{"compound": "O1 Zn1", "system": "K replacing Zn, charge 0, spin 1/2, about Cs symmetry, nucleus: Zn with 4 O at 1.93 to 2.04 Å, 2.04 Å from the atom with the most spin, mean of 2 alike", "method": "HSE06 hybrid DFT", "remark": "the isotropic part lacks core polarization", "⁶⁷Zn isotropic hyperfine interaction A_iso [MHz]": -15.9, "axial component (A∥ − A_iso)/2 of the ⁶⁷Zn hyperfine tensor [MHz]": -1.06}